Calculated properties

Cr2O6YZr (100) (P2_1, No. 4)
functional: r2SCAN meta-GGA
surface energy: 0.9 J/m²

LuTaRu4Sn2 (P4/mmm), (112) surface
functional: r2SCAN meta-GGA
surface energy: 1.8 J/m²

AlAu4Sc2Zn (112) (P4/mmm, No. 123)
functional: r2SCAN meta-GGA
surface energy: 1.2 J/m²

C3Mn2V2 (10-17) (R-3m, No. 166)
functional: DFT (PBEsol)
surface energy: 1.9 J/m²

Tl2Re3Cl18 (P1), (2-10) surface
functional: r²SCAN+rVV10
remark: may be polar
surface energy: 0.1 J/m²

Ni5P4 (10-10) (P3m1, No. 156), no spin
functional: r2SCAN meta-GGA
surface energy: 0.9 J/m²

Mn3Si (221) (Pm-3m, No. 221)
functional: r2SCAN meta-GGA
surface energy: 1.9 J/m²

S4SnTl4 (201) (C2/m, No. 12)
functional: r²SCAN+rVV10
surface energy: 0.3 J/m²